DFT results

formula  symmetry  case  method  electron work function [eV]
Au2Ag3Zn6  -  slab cut parallel to the (001) plane, ca. 10 Å thick, in the ordered crystal's own setting  DFT-PBEsol  4.62
Ba2Sr2Zn  I4/mmm  (001) face, 13.4 Å thick  DFT-r2SCAN  2.72
TiCo  Cmcm  (001) face, 7.9 Å thick  DFT-r2SCAN  4.38
PdCu2  I4/mmm  (001) face, 17.8 Å thick  DFT (LDA)  4.79
MgLa4Cu  P4/mmm  (101) face, 10.6 Å thick  DFT-HSE06  2.80
V2Pd2C  R-3m  (10-11) face, 9.8 Å thick  DFT-PBEsol  4.39
TaNiAl2  P4/mmm  (110) face, 6.0 Å thick  HSE03+SOC  4.52
Pd8ZnIn2  C2/m  (110) surface, 3.9 Å film  DFT-HSE06  4.58